DFT results

Mo(NtBu)2(NMe2)2 adsorbed on bare Mo(110), coverage 0.65 per nm², intact by rev-vdW-DF2 (remark: at best metastable, as a reacted form is lower in r2SCAN+rVV10) => shortest adsorbate Mo–surface Mo bond length 2.66 Å
Mo(CH3C(CH2)(CH3)N)((CH3)3CN)(N(CH3)2)2 adsorbed on Mo/N-terminated β-Mo2N(001) by rev-vdW-DF2 => shortest bond from adsorbate Mo to surface Mo 2.78 Å, d_min(C–Mo), adsorbate C to surface Mo 2.25 Å, d_min(N–Mo), adsorbate N to surface Mo 2.03 Å, maximum C-C bond length within the adsorbate 1.57 Å, longest intra-adsorbate Mo-N bond length 2.28 Å, longest intra-adsorbate C-N bond length 1.49 Å